crystal & symmetry & theory & nearest neighbours (Se–S) [Å] \\
\hline
orthorhombic SeS & Fddd & r²SCAN+rVV10 & 2.20 \\